Calculated properties

formula	space group	functional	result
ZnBe4Te5	C2	r2SCAN+rVV10	ρ 5.24 g/cc; energy above the convex hull of competing phases 7 meV per atom; E_coh 3.44 eV atom⁻¹
RaBa2HfO5	P4mm	DFT-r2SCAN	average volume per atom 18 Å³/atom